DFT-r2SCAN predicts that a Ga atom (with a share of the trapped electrons; neighbours O at 1.91 and 1.93 Å; nearest metal Zn at 2.57 Å; 2.3 Å from the defect) at an O vacancy holding one H (charge -1; as H on metal; the missing O was bonded to 1 Ga and 3 Zn; nearest metals Zn at 1.8 Å, Zn at 1.9 Å, Ga at 2.3 Å, Zn at 2.4 Å and Zn at 3.3 Å) in amorphous gallium zinc oxide with an atomic Ga:Zn ratio of 1:2 (remark: such values missed their lab check; a learned potential made the glass; metals trap two of the electrons, and in HSE06 such forms are almost never as stable as charge +1; includes a lasting rearrangement of the glass) has a ⁷¹Ga C_Q of 47.9 MHz and a quadrupolar asymmetry parameter η_Q of 0.82.
r²SCAN+rVV10 predicts that the reaction O-AlMe(OH)* + H2O → O-Al(OH)2* + CH4 (co-reactant's ligand exchange; following O-H* + AlMe3 → O-AlMe2* + CH4 and then O-AlMe2* + H2O → O-AlMe(OH)* + CH4; the grafted Al is bonded to one O and one OH of the surface) on α-cristobalite SiO2(101) slab with 4.9 single Si–OH groups per square nanometer of surface (cell area 1.63 nm²) has a lower limit on ν_i of the TS imaginary mode of 1052 1/cm.
r²SCAN+rVV10 on rev-vdW-DF2 geometries predicts that an ordered monolayer of the thiol C10H5F17S (R-SH → RS* + H*, R = 1H,1H,2H,2H-perfluorodecyl, H* on a surface anion) on unmodified AlN (10-10) surface (3.24 × 10¹⁴ molecules/cm², 1 per cell) (remark: this kind of calculation missed its lab check; such changes were mostly too negative) has a surface-dipole contribution to the work function change on coating (vacuum-level step, no band bending) of 0.68 eV.
DFT-r2SCAN predicts that amorphous In-Ga-Zn-O (In:Ga:Zn = 10:1:1) (free of defects) (remark: such values missed their lab check, which had only other elements; a learned potential made the glass) has a mean absolute ¹¹⁵In quadrupolar coupling constant C_Q averaged over 7 quenched samples of 201 MHz, a lowest per-sample mean magnitude of the ¹¹⁵In nuclear quadrupole coupling constant C_Q across 7 quenched samples of 191 MHz, a mean absolute C_Q(¹¹⁵In), max. of 7 quenched samples of 213 MHz and a 1σ spread of the average magnitude of the ¹¹⁵In nuclear quadrupole coupling constant (C_Q) over 7 quenched structures of 8 MHz.
ωB97M-V/SMD//B3LYP-D4 gives the first transition state in the aqueous cleavage of the Si-N bond of Si(SiH3)3-NHSiH3 (a cluster model of silicon-rich nitride) by water (3 further explicit waters, in pure water, associative path; at this point: Si-O forms and 2 H transfers) a Si-N Wiberg bond order (bond to the leaving group) of 0.72, an IAO atomic charge at the Si centre of 0.67 e, an intrinsic atomic orbital (IAO) charge of the departing nitrogen of -1.12 e and a Si-O Wiberg bond order (forming bond) of 0.39.
rev-vdW-DF2 gives C–O bond scission in cyclo[C(CH3)(O)CHCHCHCH]* giving (MeCp)* + O* on Rh(100) a length of the breaking C-O bond in the transition state of 2.06 Å, an abs(ν_imag) at the TS, rigid slab of 320 1/cm, a net Bader charge of the adsorbate at the transition state of -0.74 e and a change in forward activation energy on including zero-point energy of -0.10 eV.
r²SCAN with half a core hole gives an O atom (neighbours Ga at 1.81 Å (which has 4 O), Ga at 1.89 Å (5 O), Ga at 2.03 Å (5 O); 2.26 Å from the defect) at an O vacancy (charge +2; the missing O was bonded to 3 Ga; nearest metals Ga at 2.2 Å, Ga at 2.5 Å, Ga at 2.6 Å, Ga at 3.1 Å and Zn at 3.1 Å) in amorphous Ga-Zn oxide (Ga:Zn = 5:1) (remark: such values missed their lab check; a learned potential made the glass) a defect-induced shift of the same atom's O K-edge onset of -0.24 eV and a shift in the center of gravity of the O K-edge absorption relative to the same atom without the defect of 0.18 eV.
rev-vdW-DF2 gives atomic H adsorbed on Si-terminated tetragonal WSi2(112) precovered with 12.9 O per nm² (1.24 nm² cell) (remark: this method missed its lab check on clean surfaces; the surface itself rearranges; may include a further rebuilding of the surface) a formation energy referenced to gas-phase H2 of -0.42 eV and a change in adsorbate binding energy from the clean surface (positive = weakened, negative = strengthened) of 0.16 eV.
r²SCAN on HSE06 geometries gives C on O's site next to Mg on Al's site in α-Al2O3 (space group R-3c) (charge 0, spin 1/2, about C1 symmetry, nucleus: Al with 5 O at 1.85 to 1.98 Å and 1 C at 2.05 Å, 2.05 Å from the atom with the most spin) (remark: the isotropic part lacks core polarization) a ²⁷Al Fermi contact coupling A_iso of 45.0 MHz and a ²⁷Al anisotropic hyperfine constant b (A∥ = a + 2b) of 6.99 MHz.
r²SCAN+rVV10 on rescaled r²SCAN geometries gives migration of the Ar interstitial in cubic Mo3Al (space group Pm-3n, cubic) (remark: not checked against measurements) a migration barrier for 3D diffusion without ZPE correction of 0.38 eV and an activation energy for three-dimensional migration including r2SCAN zero-point energy of 0.37 eV.
RPBE on r²SCAN geometries gives Pt migration by the interstitial mechanism in Ta2N (space group P-31m) (remark: not checked against measurements) a migration energy in the (001) plane of 1.78 eV, an upper-bound activation energy for migration in three dimensions of 3.10 eV and a dissolution energy of Pt at the rate-limiting saddle point (reference: bulk platinum) of 7.20 eV.
DFT-r2SCAN predicts that a single C atom inserted into amorphous Al60Ti40 (averaged over cells, highest saddle of the easiest percolating path) (remark: a learned potential made the glass) has a d_NN of C of 1.97 Å and a N_c of C of 4.3.
r²SCAN on r²SCAN+rVV10 geometries predicts that an N atom (in C8H20N2OTa; bonded to C and Ta, and to Hf of the surface) of the adsorbed product of the step O-Ta(NtBu)(NEt2)2* + H2O → O-Ta(NtBu)(NEt2)(OH)* + HNEt2 (earlier: Ta(NtBu)(NEt2)3 binds at O-H and loses NEt2 as HNEt2) on hydroxylated monoclinic HfO2(-111) surface (2.3 terminal OH/nm², 2.3 bridging OH/nm²) (adsorbate coverage of 0.76 per nm²) (remark: the product may have lower forms) has a Bader effective charge of nitrogen in the ground state of -1.38 e, a final-state Bader charge of N, including the core-hole charge of -1.22 e and a Bader electrons gained by the adsorbate upon core-hole creation (overestimates the charge transfer) of 0.31.
r²SCAN-D4//ωB97X-D3(BJ) gives the gas-phase ion-pair formation e⁻ + AsH(NEt2)2 → AsH(NEt2)⁻ + NEt2⁺ (rearranged) + e⁻ (remark: not checked against measurements) a thermochemical threshold at 0 K of 6.31 eV.
LAK ΔSCF on r²SCAN geometries gives a metal with a share of the trapped electrons at interstitial H (charge -1; with two electrons trapped on metals) in amorphous indium zinc oxide with an atomic In:Zn ratio of 1:1 (remark: not checked against measurements; a learned potential made the glass; most sites may ionize in a larger cell; some sites aren't minima in HSE06; most sites include a lasting rearrangement of the glass; most sites are probably less stable than at charge +1) a dispersion (1 s.d.) of indium 3d core-level shifts among the 38 such sites occupied by indium of 0.28 eV.
DFT-r2SCAN gives Mn at the Σ3 symmetric tilt boundary with (111) boundary plane and [1-10] tilt axis in fcc Ir (solute coverage of one atom per 0.77 nm²) (remark: only its sign was checked against measurements) an effect of solute on work of separation, per solute atom, Rice-Wang (positive = cohesion-enhancing, negative = embrittling), ground-state solute site on either fracture surface of -0.18 eV and a segregation-induced change in ideal work of fracture per unit area, solute at its most stable site on either fracture surface of -0.04 J/m².
HSE06 on r²SCAN geometries predicts that 4H-SiC (P63mc) with a substitutional Se concentration of 1.3×10²¹/cm³ (2.78% of Si lattice sites) (dopants: neutral and periodic, site: quasi-cubic, neighbors: 4 C, lattice: undoped r2SCAN, site symmetry: 3m, SOC: off) (remark: not checked against measurements; another form is close in energy, and other methods may prefer it) has a ⟨E⟩ of the Se p level in the conduction band w.r.t. the valence band top of 4.02 eV, a bottom of the Se p level in the conduction band (above the valence band edge) of 3.74 eV, a maximum energy of the Se p level in the conduction band, relative to the valence band maximum of 4.17 eV, an occupation of the Se p level in the conduction band of 0.0 % and a share on Se of the Se p level in the conduction band of 27 %.
HSE06//r²SCAN+rVV10 predicts that the reaction HCl(g) → HCl(surface, split or whole) on initially bare (110)-oriented rutile GeO2 after a surface uptake of 8.4 × 10¹⁴ HCl/cm² (1.07 nm² supercell) (remark: not checked against measurements; sensitive to the slab's thickness) has a mean reaction energy between zero coverage and this coverage of -0.65 eV and a mean ΔE_rxn from 5.6 nm⁻² up to this coverage of -0.13 eV.
DFT-r2SCAN gives N bound to the Ta vacancy in hexagonal TaSi2 (space group P6222, hexagonal) (N coordinated by 4 Si) a lowest of the three local vibrational mode energies of N (host atoms fixed) of 53 meV, a second-lowest of the three local vibrational mode energies of N (host atoms fixed) of 64 meV and a highest of the three localised-mode energies of nitrogen (frozen host) of 71 meV.
r²SCAN+rVV10 gives a shorted capacitor of tetragonal (P4mm) BaTiO3 (001) between Fe(001) electrodes (16 cation planes thick, ending in TiO2 below and BaO above, bcc Fe strained to fit the film, abrupt single-domain model, polarized away from the top interface, planes counted from the interface that the polarization points away from) (remark: not checked against measurements) an average Bader charge of the cations in cation plane 13 of 1.56 e, an average Bader charge of the cations in cation plane 14 of 2.28 e, an average Bader charge of the cations in cation plane 15 of 1.57 e and an average Bader charge of the cations in cation plane 16 of 1.94 e.
HSE06 on r²SCAN geometries gives an O atom (bonded to 3 Ga; 2.83 Å from the defect) at an O vacancy with one H 2.3 Å away (charge -1; as H on metal; the missing O was bonded to 2 Ga and 1 Zn; the metals nearest to the vacant site are Zn at 1.2 Å, Ga at 1.7 Å, Ga at 2.5 Å, Ga at 3.0 Å and Ga at 3.1 Å) in amorphous gallium zinc oxide with an atomic Ga:Zn ratio of 2:1 (remark: such values missed their lab check; a learned potential made the glass; metals trap two of the electrons) a NQCC C_Q for ¹⁷O of 6.81 MHz.
r²SCAN with a full core hole predicts that an O atom (neighbours Ga at 1.81 Å (which has 4 O), Zn at 2.04 Å (5 O), In at 2.11 Å (6 O)) in amorphous In-Ga-Zn-O (In:Ga:Zn = 1:2:1) (pristine structure from quench run 7, 1 eV line broadening, absolute energy scale set by the measured peak of ZnO) (remark: not checked against measurements; a learned potential made the glass) has an O K-edge XANES peak height (absolute cross section, peak 1 of 4) of 1.03 Mb, an oxygen K-edge photoabsorption cross section at peak 2 of 4 of 0.75 Mb, an O K-edge XAS peak height (absolute cross section, 3rd of 4 peaks) of 0.84 Mb and an O K-edge XAS peak cross-section (peak 4 of 4) of 0.61 Mb.
optB88-vdW//rev-vdW-DF2 predicts that the reaction Si3H8* → SiH3SiH2SiH2* + H* on Ru/Si-terminated CsCl-type RuSi(110) precovered with 12.3 O per nm² (supercell area of 0.97 nm²) (remark: not checked against measurements; the surface itself rearranges; the layer rearranges into a lower form than its reference; an adsorbed state may be short-lived; it may split as it lands; the layer has a lower arrangement that the search missed; the search may have missed a lower arrangement of the layer; may include a further rebuilding of the surface) has an energy of reaction with all species adsorbed separately of 0.29 eV.
r²SCAN on HSE06 geometries gives Co on Hf's site in HfSiO4 (space group I41/amd) (charge -2, spin 3/2, about Cs symmetry, nucleus: Co with 6 O at 2.05 to 2.33 Å, part of the defect and with the most spin) (remark: not checked against measurements) an e²Qq/h (⁵⁹Co) of -74.1 MHz.